formula; case; theory; remark; (+1/0) charge transition level above the VBM of 4H-SiC [eV]; (0/-1) charge transition level above the VBM of 4H-SiC [eV]
Si-site B near the boundary between SiO2 and polar-face 4H-SiC; SiO2 on carbon-face (000-1) 4H-SiC, site in the SiC 1.5 Å away from interface 2, with 4 nearest-neighbour C; r²SCAN; "one site in one model; the same calculation in HSE06 missed its lab check"; 0.34; 0.64